First-principles data

When GaAl3As3Sb (space group P3m1) is calculated with r²SCAN (remark: without LO-TO splitting), the maximum zone-center phonon frequency (no LO-TO splitting) is 377 cm^-1.
We ran HSE on AlZrIn6 (space group No. 123) (in the MgZrIn6 lattice) and found that its mean density of states in a window of roughly ±0.2 eV centred on EF is 0.378 states/eV per atom.